Calculated properties

pristine (101̄0)-oriented slab of wurtzite-phase ZnO, C atom (in C3H9Si; bonded to 3 H and Si; one of 3 alike) of the adsorbed product of the step SiMe3(NMe2) → SiMe3* + NMe2*, surface coverage 0.75 nm⁻² by PBEsol ΔSCF on r²SCAN+rVV10 geometries (remark: its lab check passed, but had no case like this; the product may have lower forms) -> binding energy Eb of the carbon 1s level with respect to the vacuum level of the surface without adsorbates (calibrated to one measured line) 289.43 eV